compound	case	functional	remark	bond length F-S [Å]	bond length F-Ni (to the surface) [Å]	height above the adsorbate-free surface's top heavy atom [Å]
bare NiSi (010) substrate (Pnma axes, b < a, c)	F atom (bonded to S, and to Ni of the surface) of intact adsorbed SF4, adsorption density 0.89 nm⁻²	r2SCAN+rVV10	the thin slab distorts; the surface is metastable, as it has a lower form; at best metastable, as a reacted form is lower	1.87	2.05	1.7